DFT results

Crystal & Space group & Case & Functional & Remark & Defect pairing energy (negative when pairing is favourable) [eV] \\
\hline
Zr2Sn4S5ClSe6 & P3m1 & middle pair & LDA & - & 0.182 \\
Ag4Zn2Sn2S2Te5I & P1 & middle pair & HSE06 & doubtful: it includes the strain energy of another functional's geometry & -0.438 \\